According to harmonic transition-state theory on rev-vdW-DF2, the reaction Cu(dmap)* → Cu* + dmap* on Al/Cu-terminated η2-CuAl(001) (axes b < c < a) (dmap: 1-dimethylamino-2-propoxide) (remark: this method missed its lab check on barriers; the surface itself rearranges; DFT didn't follow the whole path) has a log10 of the forward rate constant in s⁻¹ at 200 °C of 7.0, a log10 of the forward rate constant in s⁻¹ at 300 °C of 7.9, a log10 of the forward rate constant in s⁻¹ at 400 °C of 8.6 and a log10 of the backward rate constant in site⁻¹ s⁻¹ at 300 °C and unit coverages of 8.5. According to PBEsol, a rutile TiO2 supercell (8 formula units) containing 1 oxygen vacancy and 2 Sc substituting for Ti (lowest arrangement found, (110) film clamped to the lattice of RuO2, space group Imm2, the ideal rutile cell's axes a ≤ b) (remark: not checked against measurements; for one orientation of the dopants; the film keeps a shear from its dopants' order) has an a-axis length of 4.575 angstrom, a unit cell parameter b of 4.575 angstrom and a c-axis length of 3.096 angstrom. At the HSE06 ΔSCF on r²SCAN+rVV10 geometries level, a C atom (bonded to 3 H and C; 1.4 Å above the adsorbate-free surface's top heavy atom) of intact adsorbed AlEt2Cl on α-cristobalite SiO2(101) with 4.9 single silanols per nm² (coverage 0.61 per nm²) (remark: not checked against measurements) shows a core-level C 1s binding-energy shift (relative to C bonded to 3 H and C in gaseous AlEt2Cl, a mean over 2 such atoms) of -0.72 eV. According to transition-state theory on HSE06-D3(BJ)//r²SCAN+rVV10 with a ωB97M-V cluster correction, the reaction Si-H* + Ta(OEt)5 → Si-Ta(OEt)4* + EtOH (ligand exchange on a hydrogen-ended surface) on Si(100)-(2×1):H (one H per dimer atom) (computational cell spanning 1.18 nm^2) (remark: not checked against measurements; crowded by its periodic images) has a base-10 logarithm of the forward reaction rate constant (s⁻¹) from the adsorbed complex at 100 °C of -3.1, a base-10 logarithm of the forward reaction rate constant (s⁻¹) from the adsorbed complex at 200 °C of 0.3, a base-10 logarithm of the forward reaction rate constant (s⁻¹) from the adsorbed complex at 300 °C of 2.5 and a base-10 logarithm of the forward reaction rate constant (s⁻¹) from the adsorbed complex at 400 °C of 4.1. According to HSE06 ΔSCF on r²SCAN geometries, the (La_Zr–Ti_Zr) defect complex in monoclinic ZrO2 (space group P2_1/c) (charge -1, atom: O with 1 Ti at 1.81 Å, 1 Zr at 2.16 Å and 1 La at 2.35 Å, 1.8 Å from the defect) (remark: such values missed their lab check) has an O 1s core-level shift relative to the same site in the perfect crystal of -0.11 eV and an O 1s binding energy minus its site-averaged value in the defect-free lattice of -0.36 eV. According to r²SCAN+rVV10, HfCp(NMe2)3 adsorbed on a free monolayer of WS2 (molecularly adsorbed at 0.72 per nm²) has a net charge of the adsorbed species by Bader partitioning of 0.03 e and a ΔE_vac on adsorption of -0.19 eV. At the r²SCAN+rVV10//rev-vdW-DF2 level, the reaction CH3CH(CH3)NH* → CH3CH(CH3)N* + H* on Ni/Si-terminated NiSi(010) (axes b < a < c) (remark: the same calculation in rev-vdW-DF2 missed its lab check) shows an ETS − EIS, with the adsorbed reactant as initial state of 1.16 eV. At the RPBE on r²SCAN geometries level, V on Ni's site in amorphous Ni50Zr50 (mean over sites) (remark: not checked against measurements; a learned potential made the glass; only 2 sites gave a value) shows a substitutional formation energy referenced to bulk V and bulk Ni of 1.57 eV. At the HSE06 level, H_i near the SiO2/Si-strained Si0.5Ge0.5(001) interface (8.6 Å from interface 1 toward the Si0.5Ge0.5 bulk, bonded to 1 Ge and 1 Si when q = +1, to 1 Si when q = -1) (remark: one site in one model) shows a M_tot (spin) for charge state 0 of 1 Bohr magnetons, a d_min of the H atom (bond to Si, q = 0) of 1.571 angstrom, an IAO charge of the H atom, charge state 0 of -0.09 e and a Hirshfeld spin moment of the Ge atom carrying the most spin, charge state 0 of 0.27 Bohr magnetons. According to HISS, a Si dangling bond (backed by three N) with added F near the interface of Si3N4 on GaN(1-100) (4.5 Å into the amorphous Si3N4 from interface 1) (remark: one site in one model; the site was built around H, so may be tight; a lower structure may be missing; not checked against measurements) has a reaction energy ΔE of passivation by atom exchange with F2 molecules, for a Fermi level in the middle of the GaN band gap (ΔE < 0 if exothermic) of -4.05 eV and a ΔEr of passivation by HF releasing 1/2 H2 (ΔEr < 0 exothermic), EF = midgap of GaN of -1.01 eV. According to ωB97M-V/SMD//B3LYP-D4, the first transition state in the aqueous oxidation of the Si-P bond of SiH2(OH)-PH2 (a cluster model of phosphorus-doped silicon) by H2SO5 (3 further explicit waters, etchant at 1 mol/L, its parts already together, multistep oxidation; at this point: P-O forms, O-O breaks and H transfer) has a Si–P(leaving group) Wiberg bond index of 0.93, a q_IAO(central Si) of 1.01 e and a leaving-phosphorus IAO charge of -0.03 e. At the transition-state theory with Eckart tunneling on PW6B95-D3(BJ)//ωB97X-D3(BJ) level, the gas-phase reaction Si(OCH3)3(CH2CH2CH3) + cyclo[NHSiH2NHSiH2] → Si(OCH3)2(CH2CH2CH3)(NHSiH2NHSiH2OCH3) (second reactant: a molecular model of a silazane ring of two Si; surface modeled: silicon nitride) (remark: not checked against measurements; a structure keeps a stray imaginary mode; a lower saddle may exist) shows a decadic logarithm of the reaction rate constant in cm³ per molecule per second at 100 °C in the high-pressure limit of -19.9, a decadic logarithm of the reaction rate constant in cm³ per molecule per second at 200 °C in the high-pressure limit of -19.4, a decadic logarithm of the reaction rate constant in cm³ per molecule per second at 300 °C in the high-pressure limit of -19.0 and a decadic logarithm of the reaction rate constant in cm³ per molecule per second at 400 °C in the high-pressure limit of -18.7. According to LDA on r²SCAN+rVV10 geometries, a short-circuited Mo(110)/ZrO2(001)/Mo(110) capacitor with a polar Pca2_1 film (8 cation planes, bcc Mo electrodes strained to the film, abrupt interfaces, single domain, P relative to cubic fluorite, top interface with 1/2 O removed and 1/2 N added per outermost cation, P pointing toward the top interface) (remark: not checked against measurements) has a top-interface CBO shift from the stoichiometric-interface value of -0.64 eV. At the r²SCAN-D4/SMD//B3LYP-D4 level, aqueous H3PO4 plus H3O⁺ cleavage of the Si-O bond at Si(OH)2-O in the strained SiO2 ring model Si(OH)2O(SiH2O)2 (3 more waters included explicitly, 1 mol dm⁻³ etchant with its components already associated, proceeds associatively, not by the lowest path found) (remark: this method missed its lab check) shows a ΔG‡ at 25 °C (maximum rise in G from the reactants or any prior minimum) of 76.1 kJ mol⁻¹. According to r2SCAN, the (N_Se–V_Se) defect complex in ZnSe (charge -1, Cs symmetry, atom: the defect's N, with 4 Zn as neighbours) (remark: the structure may be metastable in r2SCAN) has an on-site force constant along the stiffest axis (all other atoms fixed) of 16.6 eV/Å², an intermediate principal value of the onsite force-constant tensor Φii (all other atoms clamped) of 13.5 eV/Å² and a self-force constant along the softest principal axis with the rest of the lattice frozen of 12.3 eV/Å². At the r²SCAN on PBEsol geometries level, random substitution of iridium by antimony in Ir (space group Fm-3m) (concentration of 12.0 per 100 host sites) shows an approximate relative contribution of iridium to the PDOS at EF of 98 % and an approximate relative contribution of antimony to the PDOS at EF of 2 %. According to optB88-vdW on rev-vdW-DF2 geometries, an ordered monolayer of the thiol C12H10S (R-SH → RS* + ½ H2, R = biphenyl-4-yl) on adsorbate-free Ta(110) surface (Γ = 5.21 molecules nm⁻², 2/cell) (remark: this kind of calculation missed its lab check; such changes were mostly too negative; noisy by about 0.05 eV) has a work-function modification Δϕ due to the coating of -2.07 eV. At the ωB97M-V//r²SCAN+rVV10 level, O2 adsorbed on bare tetragonal SrTiO3(001), SrO-ended (coverage 0.83 per nm², intact) (remark: not checked against measurements; the real surface's reconstruction is left out) shows a binding energy to the surface (negative if bound) of -0.05 eV. At the rev-vdW-DF2 level, Sc(N(CH3)2)3 adsorbed on Al/Sc-terminated Al3Sc(111) precovered with 3.4 CH3CH(CH2)CH3 per nm² (2.03 nm² cell) (remark: this method missed its lab check on clean surfaces; it binds differently on the clean surface) shows a weakening of adsorption relative to the clean surface (positive if weaker) of 1.95 eV. According to r²SCAN ΔSCF on HSE06 geometries, an O atom (bonded to 1 Al at 1.86 Å and 2 Ge at 1.91 to 1.93 Å; 4.2 Å from the defect's centre; 0.6 Å into the amorphous Al2O3 from the interface) at a Ge dangling bond (backed by three Ge) with N in place of the Ge (charge -2; 1.2 Å into the Ge from the interface) in a stack of Al2O3 on Ge(001) (remark: atoms' shifts narrowly missed their lab check; one small model of the interface) has an O 1s binding energy shift relative to the average inside the defect-free amorphous Al2O3 of 0.18 eV. At the ωB97M-V/SMD//B3LYP-D4 level, the first intermediate in the aqueous cleavage of the Si-N bond of Si(OH)2-NH in the ring Si(OH)2NH(SiH2NH) (a cluster model of silicon nitride) by water (helped by H3PO4) (3 further explicit waters, etchant at 1 mol/L, associative path; at this point: adduct) shows a Si–N(leaving group) Wiberg bond index of 0.33 and a leaving-nitrogen IAO charge of -0.97 e. According to PBEsol on r²SCAN+rVV10 geometries, a free-standing (001) film of 6 cation layers cut from monoclinic (P21/c) Hf0.5Zr0.5O2 (Hf and Zr in alternate planes, 2×1 cell, bare, doped with 1 Ta for Hf and 1 N for O per 53 Å² cell, dopants in the second cation layer at the face with the lower vacuum level before doping) (remark: not checked against measurements) has a Ta substitution energy, monoclinic TaON in, monoclinic HfO2 out of 0.436 eV per Ta and a doping-induced shift in the vacuum-level offset (high-E_vac side minus low-E_vac side, as assigned before doping) of 0.21 eV. According to ωB97X-D3(BJ), the transition state of the gas-phase ligand exchange IrCl3 + SiH2Cl2 → IrHCl2 + SiHCl3 (triplet path, step 2 of 2) has a Si–Cl distance (bond formed in the reaction) of 2.69 angstrom and a Mayer bond order for the silicon–chlorine bond established in the course of the reaction of 0.38. According to rev-vdW-DF2 on r²SCAN+rVV10 geometries, one N2 molecule in GeSe in non-crystalline form (at one cell's bottleneck, in a ring of 8 Ge and 7 Se atoms, centred 2.31 Å from the nearest atom of the undisturbed glass, closest contact N to Ge 2.74 Å) (remark: not checked against measurements; a learned potential made the glass; bonds of the glass change; a lower path may be missing) has a bottleneck energy of the easiest permeation path through the glass, relative to the permeant in vacuum of 1.97 eV and a migration barrier from the lowest-energy site to the highest saddle point on the most favorable path through the glass of 1.42 eV.